Simulation summary

crystal  space group  system  theory  remark  result
gas-phase reaction Cu(hfac)2(NH2Me) → Cu(hfac)2 + MeNH2  -  hfac: hexafluoroacetylacetonato  PBE0-D3(BJ)  -  Cu-N distance to the leaving ligand in the reactant 2.016 Å; total Wiberg-Mayer bond order to the leaving ligand 0.32; relaxed force constant of the bond that breaks 119 N/m; Bader charge on the leaving ligand in the reactant 0.19 e; electronic dissociation energy to unrelaxed fragments 158 kJ/mol
N on O's site in amorphous InGaZnO4 (cooled at 3 K/ps)  -  at an O site originally bonded to Ga at 1.84 Å, Ga at 1.86 Å, In at 2.20 Å  r2SCAN  a learned potential made the glass; not checked against measurements, and a related check on crystals missed; a single hole may be bound too weakly; one site in one model; includes a lasting rearrangement of the glass  transition level below conduction band (+1/0) 1.14 eV; transition level above valence band (+1/0) 0.42 eV
a-In–Ga–Zn–O with cation ratio In:Ga:Zn = 4:2:3  -  O atom (bonded to 3 In; 2.63 Å from the defect) at an O vacancy holding one H (charge +1; as H on metal; the missing O was bonded to 1 In, 1 Ga and 1 Zn; nearest metals Ga at 1.8 Å, In at 2.1 Å, Zn at 2.4 Å, In at 3.2 Å and Zn at 3.3 Å)  LAK on r2SCAN geometries  such values missed their lab check; a learned potential made the glass  quadrupole coupling C_Q of ¹⁷O 4.38 MHz
Na_i in amorphous WN  -  relaxed from the largest voids, mean over sites  RPBE on r2SCAN geometries  not checked against measurements; a learned potential made the glass  solution energy (against bulk Na) 0.09 eV
reaction Mo(N(CH3)2)2(NH)* + H* → Mo(N(CH3)2)(NH)* + HN(CH3)2* on Mo/N-terminated β-Mo2N(001)  -  -  optB88-vdW//rev-vdW-DF2  the same calculation in rev-vdW-DF2 missed its lab check; the saddle is only one stage's, and another may be higher; DFT didn't follow the whole path  activation barrier from the separately adsorbed reactants 1.66 eV
Al0.75Sc0.25N (wurtzite), Y content 16.7% of cation sites  -  stress-free, one quasi-random Al28Sc12Y8N48 cell, single domain  PBEsol  not checked against measurements  piezoelectric constant e33 2.73 C/m²; piezoelectric constant e31 -0.79 C/m²; piezoelectric constant e15 -0.30 C/m²; piezoelectric constant e31,f of a clamped film -2.81 C/m²
the transition state for diffusion of N into the Al-terminated θ-CuAl2(001) surface  -  1.4 N atoms/nm², between its most stable site on the surface and that up to 2.15 Å deep  rev-vdW-DF2  -  largest displacement of a host atom 0.70 Å; strain energy of the host lattice 0.59 eV
Al substituting for Si at the coincidence interface of C54 TiSi2(001) with Si-terminated 3C-SiC(111)  -  one solute atom per 0.59 nm², matched at 3:7 surface cells, rotated by 10.7°, SiC strained by 1.6% and 1%, with a the shortest axis and c the longest  r2SCAN  this method missed its lab check; an idealized interface, with no sites tried inside the SiC  Rice-Wang change in the work of separation per solute atom (negative if embrittling) (solute on the TiSi2 fracture surface) 0.31 eV; change in the work of separation per area (solute on the TiSi2 fracture surface) 0.08 J/m²
tetragonal ZrO2  P4_2/nmc  O-site Se  r2SCAN  a lower state may be missing  unpaired electrons (charge -3) 1
gas-phase oxidative addition Ir(hfac)(CO) + NH3 → IrH(hfac)(NH2)(CO)  -  hfac: hexafluoroacetylacetonate  transition-state theory with Eckart tunneling on ωB97M-V//ωB97X-D3(BJ)  this method missed its lab check on rates; in ωB97M-V at 300 °C it's limited by collisions, so only an upper bound; overstated, as the saddle lies below the reactants; may be far slower at low pressure; the pair may be trapped as a complex  log10 of the rate constant in cm³ molecule⁻¹ s⁻¹ (100 °C, high-pressure limit) -9.3; log10 of the rate constant in cm³ molecule⁻¹ s⁻¹ (200 °C, high-pressure limit) -9.2; log10 of the rate constant in cm³ molecule⁻¹ s⁻¹ (300 °C, high-pressure limit) -9.2; log10 of the rate constant in cm³ molecule⁻¹ s⁻¹ (400 °C, high-pressure limit) -9.3
SiF3CH3* → CH3* + SiF3* on Si-terminated CoSi2(111)  -  -  RPBE//rev-vdW-DF2  the reactant is unbound in this method, so this means little  activation barrier from the adsorbed reactant 2.45 eV
Ir(C2H4)F5 adsorbed on the Al/Ir-terminated IrAl(110) surface  -  -  optB88-vdW//rev-vdW-DF2  the same calculation in rev-vdW-DF2 missed its lab check; some starts fell apart, so it may be short-lived  formation energy (against Ir(s), CH4(g), HF(g) and H2(g)) 1.80 eV